Task: estimate the r2SCAN result for BaRh5P2 in Immm.
Answer: atomic volume 16.4 Å³ per atom

Task: estimate the HSE06 result for Li10SiP2S12 in P4_2mc.
Answer: atomic volume 19.2 Å³ per atom

Q: What does r2SCAN give for Ti4MoC5 in P63/mmc?
A: The atomic volume is 10.1 Å³ per atom.

Q: What does r2SCAN give for AgPd3S4 in P4_2/m?
A: The atomic volume is 18.3 Å³ per atom.

Task: estimate the r2SCAN result for Zr5Si3B in P6_3/mcm.
Answer: atomic volume 17.5 Å³ per atom

Task: estimate the r2SCAN result for MgSc2Zr4O12 in P-1.
Answer: atomic volume 11.6 Å³ per atom

Task: estimate the r2SCAN result for Al7RhTi8N16 in P-1.
Answer: atomic volume 9.0 Å³ per atom

Q: What does r2SCAN give for Nd2Mn4Ir13 in R3m?
A: The atomic volume is 15.9 Å³ per atom.